DFT results

LDA gives a sheet of InGaSe2 (two layers, turned 180°, Se over In) (remark: doubtful) an IP of 5.8 eV.

PBEsol predicts that ScTlSe2 (space group R-3m) has a mean atomic volume of 25 Å³/atom.

PBE predicts that CoNiSi2Ge2 (space group P4/mmm) ((2+2) SL) has a heat of formation of -0.3 eV/atom.

LDA predicts that a free-standing 2D crystal of NiBr2 (parallel-stacked bilayer with Br directly above non-interfacial Br) has a max. atomic spin moment ms of 1.338 Bohr magnetons.